Calculated properties

Compound & Method & Remark & Adatom adsorption energy E_ads (gas-phase atom as zero, negative if bound) [eV] \\
\hline
a single Ru adatom on bare θ-TaN(0001), ending in Ta & r2SCAN+rVV10 & this method missed its lab check on metal adatoms; the program warned about an electronic state; the slab's magnetism may be an artefact & -6.984 \\
isolated Ru adatom on Ru(0001) with 0.25 ML of Zn substituted into the surface layer & RPBE & the same calculation in r2SCAN+rVV10 missed its lab check on metal adatoms; the added element's arrangement is assumed & -5.051 \\
lone Mo adatom on the Pb-alloyed Cu(111) surface, with Pb in 25% of top-layer sites & RPBE & the same calculation in r2SCAN+rVV10 missed its lab check on metal adatoms; the adatom is metastable, as it's lower once it enters or rearranges the surface; functionals disagree on its spin; the added element's arrangement is assumed & -2.347 \\
single Ru adatom on 1 ML pseudomorphic Rh/Ir(111) & RPBE & the same calculation in r2SCAN+rVV10 missed its lab check on metal adatoms; the added element's arrangement is assumed & -3.917 \\
one adsorbed manganese atom on a dimerized Si(100)-(2×1) surface whose dimer atoms each carry a single chlorine atom & HSE06+D3(BJ)//r2SCAN+rVV10 & the same calculation in r2SCAN+rVV10 missed its lab check on metal adatoms; the adatom is metastable, as it's lower once it enters or rearranges the surface; may depend on the cell and k-mesh & -1.456 \\
a single Mo adatom on W(110) with Pt in a quarter of its top layer & r2SCAN+rVV10 & this method missed its lab check on metal adatoms; the added element's arrangement is assumed & -5.235 \\
a single W adatom on Mo(110) with Si in a quarter of its top layer & r2SCAN+rVV10 & this method missed its lab check on metal adatoms; the added element's arrangement is assumed & -6.072 \\
a single N adatom on Al(111) & RPBE & not checked against measurements & -6.065 \\
one Ru atom adsorbed on two Mo monolayers grown pseudomorphically on Ta(110) & r2SCAN+rVV10 & this method missed its lab check on metal adatoms; the added element's arrangement is assumed & -5.934 \\